formula  space group  method  remark  maximum zone-center phonon frequency (no LO-TO splitting) [cm-1]
ordered HgS$_{0.5}$Te$_{0.5}$  R3m  Stillinger-Weber (force field)  without LO-TO splitting  330